reaction Mo(acac)3(g) + 9 H2O(g) → Mo(s) + 15 CO(g) + 39/2 H2(g), acac: acetylacetonate; ωB97M(2) with measured sublimation enthalpies (remark: the same calculation in ωB97M-V missed its lab check); reaction enthalpy at 298 K 17.99 eV